Calculated properties

Q: What does PBEsol give for the (110) surface of InGaNAs in Pmc21 (9.9 Å film)?
A: The E_vac − E_CBM is 4.52 eV.

Q: What does optB86b-vdW give for the (010) surface of Cd2HgS2Te in Imm2 (12.9 Å film)?
A: The E_vac − E_CBM is 4.67 eV.

Q: What does r2SCAN give for rhombohedral Cl6HgMnRb2 (11-20) in #148 (film 10.9 angstroms in thickness) (remark: not the ground state)?
A: The E_vac − E_CBM is 4.34 eV.

Task: estimate the PBEsol result for monoclinic Al2Ga2NP3 (010) in #8 (film 3.7 angstroms in thickness).
Answer: E_vac − E_CBM 3.60 eV

Q: What does HSE06 give for monoclinic F4NaV (001) in #14 (film 3.7 angstroms in thickness)?
A: The E_vac − E_CBM is 2.18 eV.

Task: estimate the MVS result for a 2D slab of monoclinic Se2Te in #12 (1L).
Answer: E_vac − E_CBM 3.64 eV

Q: What does vdW-DF-cx give for tetragonal AgAlSe4Zn2 (100) in #121 (film 11.5 angstroms in thickness)?
A: The E_vac − E_CBM is 4.55 eV.

Q: What does r2SCAN give for a neutral tin vacancy in a sheet of PdSe4Sn (36 atoms per supercell)?
A: The E_vac − E_CBM is 5.19 eV.

Q: What does PBEsol+D3 give for wurtzite BrLi (10-10) (film 10.7 angstroms in thickness)?
A: The E_vac − E_CBM is 2.08 eV.

Q: What does LDA give for a 2D slab of orthorhombic S3SeSnZr in #31 (2-layer slab) (remark: doubtful)?
A: The E_vac − E_CBM is 6.39 eV.

Q: What does rVV10 give for a 2D slab of tetragonal CrCu2Se4 in #121 (2-layer slab)?
A: The E_vac − E_CBM is 4.92 eV.

Q: What does HSEsol give for a 2D slab of BrClO2Sc2 (remark: doubtful)?
A: The E_vac − E_CBM is 3.46 eV.

Task: estimate the GAM result for the (100) surface of Rb2NiH4 in I4/mmm (5.9 Å film).
Answer: E_vac − E_CBM 1.56 eV

Q: What does PBEsol give for the (110) surface of RuNbO4 in I41md (4.8 Å film)?
A: The E_vac − E_CBM is 6.57 eV.

Q: What does PBEsol give for scheelite O4SrW (101) (film 4.9 angstroms in thickness)?
A: The E_vac − E_CBM is 2.03 eV.

Q: What does r2SCAN+rVV10 give for a 2D slab of hexagonal GaInSeTe in #186 (3-layer slab) (remark: doubtful)?
A: The E_vac − E_CBM is 4.92 eV.

Q: What does HSE06 give for the (10-10) surface of CdCN2 in R-3m (6.1 Å film)?
A: The E_vac − E_CBM is 4.28 eV.

Q: What does HSE06 give for a sheet of PtTeCl2 in P-1 (2 layers)?
A: The E_vac − E_CBM is 5.42 eV.

Task: estimate the rVV10 result for a 2D slab of monoclinic Se8Sn3Zr in #10 (2-layer slab).
Answer: E_vac − E_CBM 5.97 eV

Q: What does BLYP give for monoclinic CdGe2O6Zn (001) in #15 (film 10.6 angstroms in thickness)?
A: The E_vac − E_CBM is 5.21 eV.

Task: estimate the BEEF-vdW result for a 2D slab of triclinic Bi2F12Zn in #2 (1L).
Answer: E_vac − E_CBM 8.24 eV

Q: What does PBEsol give for rhombohedral AcKSeTe (11-20) in #160 (film 4.6 angstroms in thickness)?
A: The E_vac − E_CBM is 2.34 eV.

Q: What does r2SCAN give for a 2D slab of Hf3S4Se4Ti?
A: The E_vac − E_CBM is 5.42 eV.

Task: estimate the N12-SX result for the (100) surface of BaSrMgAs2 in Cmc21 (9.0 Å film).
Answer: E_vac − E_CBM 2.34 eV

Q: What does vdW-DF3-opt1 give for tetragonal CdO3Zn2 (100) in #119 (film 9.9 angstroms in thickness)?
A: The E_vac − E_CBM is 5.24 eV.

Task: estimate the LDA result for orthorhombic O2Pb (010) in #58 (film 12.5 angstroms in thickness).
Answer: E_vac − E_CBM 7.68 eV

Task: estimate the PBEsol result for the (100) surface of Bi2Se3 in P21/m (21.7 Å film).
Answer: E_vac − E_CBM 4.63 eV

Q: What does PBEsol give for the (010) surface of InGa3AlSb5 in Cm (6.6 Å film)?
A: The E_vac − E_CBM is 4.67 eV.

Q: What does SCAN+rVV10 give for orthorhombic SeZn (100) in #59 (film 8.0 angstroms in thickness)?
A: The E_vac − E_CBM is 3.90 eV.
When SeZn (F-43m) is measured, the electron affinity is 4.09 eV (300 K).

Task: estimate the PBEsol result for tetragonal CdHgS2 (100) in #115 (film 18.6 angstroms in thickness).
Answer: E_vac − E_CBM 5.06 eV

Q: What does HSE06 give for orthorhombic S2SnSr (100) in #31 (film 10.4 angstroms in thickness)?
A: The E_vac − E_CBM is 3.04 eV.

Q: What does HSEsol give for a slab model of the (11-20) surface of FGeSr (thickness ≈ 8 Å, indices referred to the ordered cell)?
A: The E_vac − E_CBM is 2.84 eV.